Computed values

At the harmonic transition-state theory on optB88-vdW//rev-vdW-DF2 level, CH3(a) → CH2(a) + H(a) on NiSi(111)-Ni/Si (remark: the same calculation in rev-vdW-DF2 missed its lab check on barriers) shows a log10 of the forward rate constant in s⁻¹ (200 °C) of -3.1, a log10 of the forward rate constant in s⁻¹ (300 °C) of -0.4, a log10 of the forward rate constant in s⁻¹ (400 °C) of 1.5 and a log10 of the backward rate constant in s⁻¹ (300 °C, per site at unit coverages) of 1.5.
At the harmonic transition-state theory on r²SCAN+rVV10//rev-vdW-DF2 level, CH3CH(a) → CH3(a) + CH(a) at the Al-terminated Al3Ti(110) surface (remark: the same calculation in rev-vdW-DF2 missed its lab check on barriers) shows a log10 of the forward rate constant in s⁻¹ (200 °C) of -1.0, a log10 of the forward rate constant in s⁻¹ (300 °C) of 1.5, a log10 of the forward rate constant in s⁻¹ (400 °C) of 3.2 and a log10 of the backward rate constant in s⁻¹ (300 °C, per site at unit coverages) of 0.9.
According to harmonic transition-state theory on rev-vdW-DF2, the reaction HCOOH* → HCOO* + H* on Mo(110) precovered with 10.7 F per nm² (1.12 nm² cell) (remark: this method missed its lab check on clean surfaces' barriers; the layer rearranges into a higher form than its reference, and a lower one may exist; the layer has a lower arrangement that the search missed; the barrier may be too high, as the path starts above the reactants' lowest state) has a log10 of the forward rate constant in s⁻¹ (200 °C) of 6.3, a log10 of the forward rate constant in s⁻¹ (300 °C) of 7.6, a log10 of the forward rate constant in s⁻¹ (400 °C) of 8.6 and a log10 of the backward rate constant in s⁻¹ (300 °C, per site at unit coverages) of -1.8.
At the harmonic transition-state theory on r²SCAN+rVV10//rev-vdW-DF2 level, CF3CO* dissociation into CF3* and CO* on O-precovered Rh(111) (6.0 O/nm²) (slab area 1.01 × 10⁻¹⁴ cm² per cell) (remark: the same calculation in rev-vdW-DF2 missed its lab check on clean surfaces' barriers; the layer rearranges into a higher form than its reference, and a lower one may exist; the slab's lower magnetic state isn't used) shows a log10 of the forward rate constant in s⁻¹ (200 °C) of -4.2, a log10 of the forward rate constant in s⁻¹ (300 °C) of -0.9, a log10 of the forward rate constant in s⁻¹ (400 °C) of 1.4 and a log10 of the backward rate constant in s⁻¹ (300 °C, per site at unit coverages) of -11.0.
According to harmonic transition-state theory on rev-vdW-DF2, the elementary step Ti(HCl)(NH)* → Ti(NH)* + HCl* on TiN(100) with mixed N/Ti termination (remark: this method missed its lab check on barriers; freeing the products takes more than this barrier; only an estimate, as no saddle converged; a reactant or product has no intact minimum; further bonds break past the saddle) has a log10 of the forward rate constant in s⁻¹ (200 °C) of 9.1, a log10 of the forward rate constant in s⁻¹ (300 °C) of 9.8 and a log10 of the forward rate constant in s⁻¹ (400 °C) of 10.3.
According to harmonic transition-state theory on RPBE//rev-vdW-DF2, cyclo[C(C(CH)(CH3))CCHC(CH3)(O)CHCH](ads) → cyclo[C(C(C)(CH3))CCHC(CH3)(O)CHCH](ads) + H(ads) on Ru(10-11) has a log10 of the forward rate constant in s⁻¹ (200 °C) of 7.7, a log10 of the forward rate constant in s⁻¹ (300 °C) of 8.7, a log10 of the forward rate constant in s⁻¹ (400 °C) of 9.4 and a log10 of the backward rate constant in s⁻¹ (300 °C, per site at unit coverages) of 7.2.
At the harmonic transition-state theory on RPBE//rev-vdW-DF2 level, the reaction Ir(C2H4)2(Cp)* → Ir(cyclo[CCHCHCHCH])(C2H4)2* + H* on Ir(111) (remark: the barrier may be too low, as DFT didn't follow the whole path; no saddle, as the path falls straight to the products; the reactant is unbound in this method, so this means little) shows a log10 of the forward rate constant in s⁻¹ (200 °C) of 10.4, a log10 of the forward rate constant in s⁻¹ (300 °C) of 10.9 and a log10 of the forward rate constant in s⁻¹ (400 °C) of 11.3.
According to harmonic transition-state theory on rev-vdW-DF2, the reaction SiCl3N(CH3)2* → N(CH3)2* + SiCl3* on Ru/Si-terminated CsCl-type RuSi(110) (remark: this method missed its lab check on barriers; only an estimate, as no saddle converged) has a log10 of the forward rate constant in s⁻¹ (200 °C) of 0.3, a log10 of the forward rate constant in s⁻¹ (300 °C) of 2.2, a log10 of the forward rate constant in s⁻¹ (400 °C) of 3.6, a log10 of the backward rate constant in s⁻¹ (300 °C, per site at unit coverages) of -2.1 and a log10 of the reaction probability per collision from the gas (300 °C) of -9.2.